| Compound | Symmetry | System | Method | Remark | Result |
|---|---|---|---|---|---|
| Ti2TaIr | P4_2/mmc, No. 131 | - | PBEsol+DMFT | - | largest screened d-shell local moment in the paramagnetic phase 0.180 μB; maximum equal-time d-shell moment 1.617 μB; QP mass enhancement 1.159 |
| Cu2Sb-type MnAlGe | - | (110)-plane biaxial strain: +1% | PBEsol+DMFT | - | largest screened d-shell local moment in the paramagnetic phase 2.198 μB; maximum equal-time d-shell moment 2.742 μB |
| V3CuN | Pm-3m, No. 221 | with the lattice vectors of Co3CuN | PBEsol+DMFT | - | largest screened d-shell local moment in the paramagnetic phase 0.261 μB; maximum equal-time d-shell moment 1.843 μB; QP mass enhancement 1.351 |
| HfTi3Si2C6 | P3m1 | - | PBEsol+DMFT | - | largest screened d-shell local moment in the paramagnetic phase 0.000 μB; maximum equal-time d-shell moment 1.466 μB |
| WPt2Ni | I4/mmm, No. 139 | - | PBEsol+DMFT | - | largest screened d-shell local moment in the paramagnetic phase 0.059 μB; maximum equal-time d-shell moment 1.025 μB; QP mass enhancement 1.095 |
| ScMo2B6 | P6/mmm | - | PBEsol+DMFT | - | largest screened d-shell local moment in the paramagnetic phase 0.206 μB; maximum equal-time d-shell moment 1.745 μB; QP mass enhancement 1.151 |
| TiPtSi | F-43m, No. 216 | (110)-plane biaxial strain: +1% | PBEsol+DMFT | - | largest screened d-shell local moment in the paramagnetic phase 0.000 μB; maximum equal-time d-shell moment 1.575 μB |
| Hf2Ti2AsSb | I4mm, No. 107 | - | PBEsol+DMFT | - | largest screened d-shell local moment in the paramagnetic phase 0.218 μB; maximum equal-time d-shell moment 1.654 μB; QP mass enhancement 1.207 |
| Co2CrSe4 | P-42m, No. 111 | with the lattice vectors of Co2CrS4 | PBEsol+DMFT | - | largest screened d-shell local moment in the paramagnetic phase 0.654 μB; maximum equal-time d-shell moment 2.075 μB; QP mass enhancement 1.753 |
| VS | Cm, No. 8 | with the lattice vectors of NbS | PBEsol+DMFT | - | largest screened d-shell local moment in the paramagnetic phase 1.535 μB; maximum equal-time d-shell moment 2.388 μB; QP mass enhancement 2.911 |
| Ti2FeH2 | I4/mmm, No. 139 | - | PBEsol+DMFT | - | largest screened d-shell local moment in the paramagnetic phase 0.101 μB; maximum equal-time d-shell moment 1.713 μB; QP mass enhancement 1.212 |
| Nb3As | Pm-3n, No. 223 | - | PBEsol+DMFT | - | largest screened d-shell local moment in the paramagnetic phase 0.061 μB; maximum equal-time d-shell moment 1.723 μB; QP mass enhancement 1.100 |
| Cu2SnSiO6 | Pmm2, No. 25 | shear strain of +2.25% between the [100] and [010] directions | PBEsol+DMFT | not the ground state | largest screened d-shell local moment in the paramagnetic phase 0.858 μB; maximum equal-time d-shell moment 0.941 μB |
| MnPtF6 | R-3 | +3% uniaxial strain along [11-20] | PBEsol+DMFT | - | largest screened d-shell local moment in the paramagnetic phase 4.879 μB; maximum equal-time d-shell moment 4.892 μB |
| Hf2MnVPt4 | Cmmm, No. 65 | with the lattice vectors of Mo2MnVPt4 | PBEsol+DMFT | - | largest screened d-shell local moment in the paramagnetic phase 3.107 μB; maximum equal-time d-shell moment 3.355 μB |
| NaFeS3 | R-3, No. 148 | - | PBEsol+DMFT | - | largest screened d-shell local moment in the paramagnetic phase 0.394 μB; maximum equal-time d-shell moment 1.758 μB |
| Ti2Sn3S7Se3 | P3m1, No. 156 | - | PBEsol+DMFT | - | largest screened d-shell local moment in the paramagnetic phase 0.046 μB; maximum equal-time d-shell moment 1.431 μB |
| Fe3CoPd2 | P4/mmm, No. 123 | with the lattice vectors of Fe3CoNi2 | PBEsol+DMFT | - | largest screened d-shell local moment in the paramagnetic phase 2.216 μB; maximum equal-time d-shell moment 2.580 μB |
| Sc4Zr3TiIn4 | C2/m, No. 12 | - | PBEsol+DMFT | - | largest screened d-shell local moment in the paramagnetic phase 1.256 μB; maximum equal-time d-shell moment 1.952 μB; QP mass enhancement 1.455 |
| Ru2Al3 | P-3m1 | - | PBEsol+DMFT | - | largest screened d-shell local moment in the paramagnetic phase 0.066 μB; maximum equal-time d-shell moment 1.383 μB; QP mass enhancement 1.126 |
| YNi2Ge2 | Fmmm, No. 69 | - | PBEsol+DMFT | - | largest screened d-shell local moment in the paramagnetic phase 0.080 μB; maximum equal-time d-shell moment 0.986 μB; QP mass enhancement 1.217 |
| HfTiVN3 | P3m1, No. 156 | - | PBEsol+DMFT | - | largest screened d-shell local moment in the paramagnetic phase 1.596 μB; maximum equal-time d-shell moment 2.259 μB; QP mass enhancement 3.436 |
| HfTiZrSn | P4mm, No. 99 | - | PBEsol+DMFT | - | largest screened d-shell local moment in the paramagnetic phase 0.277 μB; maximum equal-time d-shell moment 1.674 μB; QP mass enhancement 1.098 |
| Ta3FeRh2 | P4/mmm | on the lattice of Hf3FeRh2 | PBEsol+DMFT | - | largest screened d-shell local moment in the paramagnetic phase 1.297 μB; maximum equal-time d-shell moment 2.052 μB; QP mass enhancement 1.942 |
| MnP-type NiSi | Pnma, No. 62 | (100)-plane biaxial strain: -1% | PBEsol+DMFT | - | largest screened d-shell local moment in the paramagnetic phase 0.000 μB; maximum equal-time d-shell moment 0.971 μB; QP mass enhancement 1.100 |
| Ti2CoGe | F-43m | - | PBEsol+DMFT | - | largest screened d-shell local moment in the paramagnetic phase 1.210 μB; maximum equal-time d-shell moment 1.955 μB |
| ErFe2Si2 | I4/mmm, No. 139 | (001)-plane biaxial strain: -1% | PBEsol+DMFT | - | largest screened d-shell local moment in the paramagnetic phase 0.444 μB; maximum equal-time d-shell moment 1.735 μB; QP mass enhancement 1.492 |
| PtCuNi2 | P4/mmm | - | PBEsol+DMFT | - | largest screened d-shell local moment in the paramagnetic phase 0.354 μB; maximum equal-time d-shell moment 1.040 μB; QP mass enhancement 2.001 |
| Sr2Co6Al3Ga | P-6m2, No. 187 | - | PBEsol+DMFT | - | largest screened d-shell local moment in the paramagnetic phase 0.626 μB; maximum equal-time d-shell moment 1.459 μB; QP mass enhancement 2.355 |
| anti-CdI2-type Ti2O | - | +2% axial strain in the [1-100] direction | PBEsol+DMFT | - | largest screened d-shell local moment in the paramagnetic phase 0.078 μB; maximum equal-time d-shell moment 1.576 μB; QP mass enhancement 1.224 |
| FeNi2MgN | P4/mmm, No. 123 | - | PBEsol+DMFT | - | largest screened d-shell local moment in the paramagnetic phase 1.962 μB; maximum equal-time d-shell moment 2.348 μB |
| Ti3GaC | Pm-3m, No. 221 | - | PBEsol+DMFT | - | largest screened d-shell local moment in the paramagnetic phase 0.133 μB; maximum equal-time d-shell moment 1.598 μB; QP mass enhancement 1.209 |